## MoCp2 adsorbed on Mo/N-terminated β-Mo2N(001)
RPBE//rev-vdW-DF2 results
remark: the same calculation in rev-vdW-DF2 missed its lab check
ΔE_f (vs. Mo(s), CH4(g), H2(g)): 12.49 eV

## bare CoSi2(111), ending in a Si-Co-Si trilayer, Hf atom (bonded to 4 N, and to 3 Co of the surface) of intact adsorbed Hf(NMe2)4, coverage 0.91 per nm²
RPBE ΔSCF on r2SCAN+rVV10 geometries results
remark: its lab check passed, but had no case like this; its calibration, in a metal, may not carry over; less sure for a transition metal in a compound
binding energy of the Hf 4f7/2 photoemission line (zero at the Fermi level, calibrated using one measured line): 15.69 eV

## the gas-phase reaction Rh(C5Me5)(CO)2 + H2 → RhH(CO)2 + C5Me5H
CCSD(T)//PBE0-D3(BJ) results
remark: not checked against measurements; the saddle lies below the separated products; oxidative addition wasn't searched
one-step barrier height in enthalpy at 298 K with respect to the free reactants: 170.6 kJ mol⁻¹

## non-crystalline SiO2 with 4.1 surface OH groups per square nanometer, reaction [C2H3O2]* + Mo(CO)6 → [C2H3O2]Mo(CO)5* + CO at a full inhibitor layer of acetic acid (bound by AcOH + OH* → C2H3O2* + H2O; 3.4 per nm²), 1.45 nm² cell, gas at 10 Pa
transition-state theory on rev-vdW-DF2//r2SCAN+rVV10 results
remark: not checked against measurements; from a constrained structure, not a true saddle; one patch of a glass that a learned potential made; the slab has a lower form; with estimated vibrations
Arrhenius activation energy of the reaction from the adsorbed state at 250 °C: 1.38 eV
common logarithm of the forward reaction rate coefficient (per second, from the adsorbed state) at 250 °C: -0.8
log10 of the reverse rate constant in s⁻¹ at 250 °C: 6.7
lg of the reactive collision probability at the surface at 250 °C: -13.0

## indium monophosphide in F-43m, in tension along [100], other stresses relaxed
r2SCAN meta-GGA results
remark: not checked against measurements
critical engineering strain ε_c at peak tensile stress: 35 %

## H/InN(0001), with the reaction site excluded from the H coverage, reaction Al(CH3)3(g) + NH2* → NH(Al(CH3)2)* + CH4(g) (exchange with a surface group; the two bonds swap partners) at a surface In atom, H on three top atoms in four, a neighbouring In bears H, 1.30 nm² cell
r2SCAN+rVV10 results
remark: other bonds change too; the surface rearranged as it relaxed
zero-point correction to the activation barrier, from the start of the path: -0.16 eV
zero-point vibrational energy (ZPVE) correction to the TS energy, relative to the separated reactants: -0.06 eV
difference in zero-point energy between the separated products and the separated reactants (products minus reactants): -0.01 eV

## wurtzite AlN with Sr on 8.33% of the cation sites and Sn on 8.33% of the cation sites, stress-free, one quasi-random Al40Sr4Sn4N48 cell
GGA-PBEsol results
remark: the same calculation in r2SCAN+rVV10 missed its lab check
electromechanical coupling coefficient k_t²: 6.0 %

## H-covered Si(001)-2×1, reaction PH3(g) + H* → PH2* + H2(g) (exchange with a surface group; the two bonds swap partners) at a surface Si atom, 2.36 nm² cell
r2SCAN+rVV10 results
P-Si bond length of the newly formed bond in the product: 2.27 Å